First-principles data

Ti substituting for Sc in Sc2SbBi [P63/mmc] (1 in 16) was studied in PBEsol, where its average DOS within approximately ±0.4 eV of the Fermi level equals 0.390 states/eV per atom.

Within r²SCAN, an Ag-on-Au substitution (AgAu) in Pt$_3$Au [Cmmm, no. 65] (1 of 8 replaced) is found to have a substitution energy E$_{sub}$ of -0.29 eV.